{"compound": "Cu2CdO4", "space_group": "Fd-3m", "method": "r²SCAN+rVV10", "largest atomic moment [μB]": 1.02, "magnetisation [T]": 0.60, "lead of parallel spins over the best other order [meV per magnetic atom]": 6}
{"compound": "Fe4BP", "space_group": "P-6", "method": "r²SCAN", "volume [Å³ per atom]": 10.2}